Simulation summary

## Ga$_5$B$_3$As$_8$ [R3m]
PBEsol results
ΔH$_f$: -0.02 eV atom⁻¹

## Ca$_6$GeO$_8$ [Fm$\bar{3}$m]
WC results
remark: doubtful: it includes the strain energy of another functional's geometry
ΔH$_f$: -2.80 eV atom⁻¹

## Cd2SnS2Te [P3m1]
r2SCAN+SOC results
ΔH$_f$: -0.50 eV atom⁻¹

## TiHfSi$_2$C$_4$ [P3m1]
RPA@r2SCAN results
ΔH$_f$: -0.09 eV atom⁻¹